[r²SCAN+rVV10] rhombohedral RbGaAl2Cl8 in R-3, no. 148: average partial charge on rubidium by Bader partitioning = 0.89 e, average partial charge on gallium by Bader partitioning = 0.80 e, average partial charge on aluminum by Bader partitioning = 2.46 e, average partial charge on chlorine by Bader partitioning = -0.83 e
[r²SCAN] Sr4Mg3Al5 in P63/mmc: elastic tensor component C11 = 79.2 GPa, elastic tensor component C12 = 20.1 GPa, elastic tensor component C13 = 18.1 GPa, elastic tensor component C33 = 75.9 GPa, elastic tensor component C44 = 31.2 GPa
[r²SCAN] orthorhombic YNiGa2 in Cmmm, no. 65: average partial charge on yttrium by Bader partitioning = 1.72 e, average partial charge on nickel by Bader partitioning = -0.79 e, average partial charge on gallium by Bader partitioning = -0.46 e
[r²SCAN] tetragonal ScPd2In4 in P4/mmm, no. 123: distance between the nearest palladium and indium atoms = 2.76 Å, distance between the nearest scandium and indium atoms = 2.96 Å